Q: What does r2SCAN give for Rb2NiCl5 [I4mm]?
A: The atomic volume is 29.5 Å³ per atom.

Q: What does PET-MAD-S 1.6 (machine-learned potential) give for SrCaInN [Cmcm]?
A: The atomic volume is 24.4 Å³ per atom.

Q: What does LDA give for substitutional Al on the Ge site (AlGe) in Y₅Ge₃ [P6₃/mcm] (sublattice concentration 1/12)?
A: The density of electronic states g(E) within roughly 0.4 eV on either side of the Fermi level is 0.676 states/eV per atom.

Q: What does PBEsol give for the (101̄0) La₄AuAg₂Ga surface [R3̄m] (film 4.6 angstroms in thickness)?
A: The E_vac − EF is 2.87 eV.